We ran GGA-PBEsol on a (010)-oriented orthorhombic NbTa2N3 surface (Amm2, No. 38) (8.8 Å thick film) and found that its surface energy is 3.38 J/m².
We ran GGA-PBEsol on a (001)-oriented tetragonal CuNi surface (P4/nmm, No. 129) (21.1 Å thick film) and found that its surface energy is 1.82 J/m².
We ran GGA-PBEsol on a (11-20)-oriented rhombohedral PtPdF6 surface (R-3, No. 148) (13.2 Å thick film) (remark: doubtful: it includes the strain energy of another functional's geometry) and found that its surface energy is 0.53 J/m².
We ran PBEsol+D3 on a (111)-oriented cuprite cuprous oxide surface (5.0 Å thick film) and found that its surface energy is 1.36 J/m².
We ran GGA-PBE on a (11-20)-oriented bismuth-I surface (11.5 Å thick film) and found that its surface energy is 0.35 J/m². Experiment gives Bi (phase not stated) a mean surface energy of 0.501 J/m² (509 to 518 K).
When a (11-20)-oriented trigonal GaCuPtAs surface (P3m1, No. 156) (3.8 Å thick film) is calculated with MACE-MPA-0 (machine-learned potential), the surface energy is 0.73 J/m².
When the (110) surface of SiO2 (I-4) (12.5 Å film) is calculated with AM05 (remark: doubtful: it includes the strain energy of another functional's geometry), the surface energy is 1.69 J/m². In the lab, SiO2 (amorphous) shows a mean surface energy of 0.259 J/m² (296 K, heat of solution).
When the (010) surface of InAl3As4 (Cm) (6.1 Å film) is calculated with MACE-MPA-0 (machine-learned potential), the surface energy is 0.58 J/m².